First-principles data

cubic SiC (F-43m), under equibiaxial tensile strain in the (100) plane, relaxed along the normal / DFT-r2SCAN / true stress averaged over the two in-plane directions at ε_biax = 24% 53.9 GPa / true stress averaged over the two in-plane directions at ε_biax = 26% 54.8 GPa / true stress averaged over the two in-plane directions at ε_biax = 28% 55.2 GPa / true stress averaged over the two in-plane directions at ε_biax = 30% 55.2 GPa / true stress averaged over the two in-plane directions at ε_biax = 32% 40.4 GPa
cubic CoAl (Pm-3m), under equibiaxial tensile strain in the (100) plane, relaxed along the normal / DFT-r2SCAN (remark: run without spin, though a magnetic state lies lower at the highest stress; past the first instability in r2SCAN) / true stress averaged over the two in-plane directions at ε_biax = 18% 35.6 GPa / true stress averaged over the two in-plane directions at ε_biax = 20% 35.8 GPa / true stress averaged over the two in-plane directions at ε_biax = 22% 35.2 GPa / true stress averaged over the two in-plane directions at ε_biax = 24% 34.3 GPa
cubic ZrN (Fm-3m), under equibiaxial tensile strain in the (111) plane, relaxed along the normal / DFT-r2SCAN / true stress averaged over the two in-plane directions at ε_biax = 0.8% 3.61 GPa / true stress averaged over the two in-plane directions at ε_biax = 2% 8.78 GPa / true stress averaged over the two in-plane directions at ε_biax = 4% 17.0 GPa / true stress averaged over the two in-plane directions at ε_biax = 6% 24.4 GPa / true stress averaged over the two in-plane directions at ε_biax = 8% 30.8 GPa / true stress averaged over the two in-plane directions at ε_biax = 10% 36.2 GPa
RuSi (Pm-3m), in biaxial tension in (111), equal strains in the plane, free along its normal / RPBE / true stress averaged over the two in-plane directions at ε_biax = 0.8% 2.22 GPa / true stress averaged over the two in-plane directions at ε_biax = 2% 5.58 GPa / true stress averaged over the two in-plane directions at ε_biax = 4% 11.3 GPa
cubic InAs (F-43m), under equibiaxial tensile strain in the (111) plane, relaxed along the normal / RPBE / true stress averaged over the two in-plane directions at ε_biax = 12% 6.71 GPa / true stress averaged over the two in-plane directions at ε_biax = 14% 7.08 GPa / true stress averaged over the two in-plane directions at ε_biax = 16% 7.32 GPa / true stress averaged over the two in-plane directions at ε_biax = 18% 7.44 GPa / true stress averaged over the two in-plane directions at ε_biax = 20% 7.46 GPa / true stress averaged over the two in-plane directions at ε_biax = 22% 7.39 GPa
Al3Sc (Pm-3m), L12 structure, in biaxial tension in (100), equal strains in the plane, free along its normal / DFT-PBEsol (remark: past the first instability in r2SCAN) / true stress averaged over the two in-plane directions at ε_biax = 12% 7.62 GPa